DFT results

## Hf$_{5}$CN$_{4}$(001) (#87), slab thickness = 4.6 Å
DFT (PBE) results
mean distance to the nearest neighbour: 2.210 Å
distance between the film's outermost nuclei: 2.422 Å
shortest distance between two atoms: 2.197 Å